Simulation summary

gas-phase dissociative ionization e⁻ + InH(OMe)2 → In(OMe)2⁺ + H + 2 e⁻
functional: ωB97M-V//ωB97X-D3(BJ)
remark: not checked against measurements
thermodynamic threshold energy at 0 K: 10.35 eV

gas-phase dissociative electron attachment e⁻ + HfCp2(OMe) → HfCp(OMe)⁻ + Cp
functional: PBE0-D3(BJ)//ωB97X-D3(BJ)
remark: not checked against measurements
thermodynamic threshold energy at 0 K: 4.07 eV

OH⁺ + TeO(OH) + 2e⁻ fragmentation channel of gas-phase TeO(OH)₂ under electron impact
functional: PBE0-D3(BJ)//ωB97X-D3(BJ)
remark: not checked against measurements
thermodynamic threshold energy at 0 K: 16.01 eV

dissociative electron attachment to gas-phase BH₂(OH₂) giving BH(OH₂)⁻ (a weakly bound complex of fragments) + H
functional: CCSD(T)//ωB97X-D3(BJ)
remark: not checked against measurements; the neutral has a lower form
thermodynamic threshold energy at 0 K: 0.13 eV

SeO(OH)⁻ formation through loss of neutral OH in DEA to gaseous SeO(OH)₂
functional: PBE0-D3(BJ)//ωB97X-D3(BJ)
remark: not checked against measurements
thermodynamic threshold energy at 0 K: 1.44 eV

the gas-phase dissociative electron attachment e⁻ + CH2(SiMe3)2 → CH2SiMe3⁻ + SiMe3, parent molecule: bis(trimethylsilyl)methane
functional: CCSD(T)//ωB97X-D3(BJ)
remark: not checked against measurements
thermodynamic threshold energy at 0 K: 3.05 eV

gas-phase ion-pair formation e⁻ + Htriaz → CH3CHNNNHCH(CH3)2⁺ + CH3⁻ + e⁻, parent molecule: 1,3-diisopropyltriazene
functional: B2GP-PLYP-D3(BJ)//ωB97X-D3(BJ)
remark: not checked against measurements
thermodynamic threshold energy at 0 K: 9.11 eV

gas-phase dissociative ionization e⁻ + BHMe → BH⁺ + CH3 + 2 e⁻
functional: CCSD(T)//ωB97X-D3(BJ)
remark: not checked against measurements
thermodynamic threshold energy at 0 K: 13.21 eV

gas-phase electron-impact dissociative ionization GeI₄ + e⁻ → I⁺ + GeI₃ + 2e⁻
functional: CCSD(T)//ωB97X-D3(BJ)
remark: not checked against measurements
thermodynamic threshold energy at 0 K: 12.51 eV

the gas-phase dissociative electron attachment e⁻ + AlCl2 → AlCl⁻ + Cl
functional: B2GP-PLYP-D3(BJ)//ωB97X-D3(BJ)
remark: not checked against measurements
thermodynamic threshold energy at 0 K: 2.90 eV

gas-phase dissociative ionization e⁻ + GaMe(OH2) → Ga(OH2) + CH3⁺ + 2 e⁻
functional: r²SCAN-D4//ωB97X-D3(BJ)
remark: not checked against measurements
thermodynamic threshold energy at 0 K: 12.65 eV

gas-phase dissociative electron attachment e⁻ + Mo(NtBu)F → Mo(NtBu) + F⁻
functional: PBE0-D3(BJ)//ωB97X-D3(BJ)
remark: not checked against measurements; a ground state's spin is unsure
thermodynamic threshold energy at 0 K: 3.16 eV

gas-phase ion-pair formation e⁻ + ZnMe(SMe) → ZnMe⁺ + SMe⁻ + e⁻
functional: r²SCAN-D4//ωB97X-D3(BJ)
remark: not checked against measurements
thermodynamic threshold energy at 0 K: 9.04 eV

gas-phase ion-pair formation e⁻ + Se(iPr)Cl → Se(iPr)⁺ + Cl⁻ + e⁻
functional: r²SCAN-D4//ωB97X-D3(BJ)
remark: not checked against measurements
thermodynamic threshold energy at 0 K: 7.62 eV

electron-impact fragmentation of WCl(OH) gas into the positive ion WCl⁺ and the negative ion OH⁻
functional: B2GP-PLYP-D3(BJ)//ωB97X-D3(BJ)
remark: not checked against measurements; a ground state's spin is unsure
thermodynamic threshold energy at 0 K: 11.37 eV

electron-impact fragmentation of BCl₂(AsH₃) gas into the anion BCl₂⁻ and the cation AsH₃⁺
functional: CCSD(T)//ωB97X-D3(BJ)
remark: not checked against measurements
thermodynamic threshold energy at 0 K: 8.63 eV

the gas-phase dissociative electron attachment e⁻ + Zr(OH)4 → Zr(OH)3 + OH⁻
functional: B2GP-PLYP-D3(BJ)//ωB97X-D3(BJ)
remark: not checked against measurements
thermodynamic threshold energy at 0 K: 3.66 eV

gas-phase electron-impact dissociative ionization BCl₃(PH₃) + e⁻ → Cl⁺ + BCl₂(PH₃) + 2e⁻
functional: B2GP-PLYP-D3(BJ)//ωB97X-D3(BJ)
remark: not checked against measurements
thermodynamic threshold energy at 0 K: 17.30 eV

gas-phase dissociative attachment (e + WO₂(OH)₂ → OH⁻ + WO₂(OH))
functional: B2GP-PLYP-D3(BJ)//ωB97X-D3(BJ)
remark: not checked against measurements
thermodynamic threshold energy at 0 K: 3.44 eV

gas-phase dissociative ionization e⁻ + SnMe2(iPr) → SnMe(iPr)⁺ + CH3 + 2 e⁻
functional: B2GP-PLYP-D3(BJ)//ωB97X-D3(BJ)
remark: not checked against measurements
thermodynamic threshold energy at 0 K: 8.92 eV

gas-phase ion-pair dissociation e⁻ + GaBrI → GaI⁺ + Br⁻ + e⁻
functional: r²SCAN-D4//ωB97X-D3(BJ)
remark: not checked against measurements
thermodynamic threshold energy at 0 K: 7.63 eV

electron-impact cracking of ZrCl₂Br₂ gas to ZrClBr₂⁺ + Cl + 2e⁻
functional: B2GP-PLYP-D3(BJ)//ωB97X-D3(BJ)
remark: not checked against measurements
thermodynamic threshold energy at 0 K: 12.61 eV

gas-phase DEA reaction IrF₃ + e⁻ → IrF₂ + F⁻
functional: ωB97M-V//ωB97X-D3(BJ)
remark: not checked against measurements
thermodynamic threshold energy at 0 K: -0.35 eV

dissociative attachment process e + Mo(O)HCl → O + MoHCl⁻ in the gas phase
functional: B2GP-PLYP-D3(BJ)//ωB97X-D3(BJ)
remark: not checked against measurements
thermodynamic threshold energy at 0 K: 5.14 eV